Calculated properties

Compound, Method, Remark, Segregation energy of the defect from the RuAl lattice interior (negative = trapped at the boundary) [eV]
diffusion of the interstitial O along the Σ9 (221)[1-10] symmetric tilt grain boundary in CsCl-type RuAl, r2SCAN, not checked against measurements, -1.29